Simulation summary

Crystal & System & Functional & Electronic DOS in a window of about ±0.4 eV centered on the Fermi energy [states/eV per atom] & Spin polarization near the Fermi level [%] & Highest spin magnetic moment among all atomic sites [Bohr magnetons] \\
\hline
Zr$_2$VTe$_6$ & neutral Te-site vacancy (v$_\text{Te}$) (next to 2 V and 1 Zr) in a sheet, calculated in a cell of 27 atoms & DFT-r2SCAN & 0.345 & 54.26 & 2.100 \\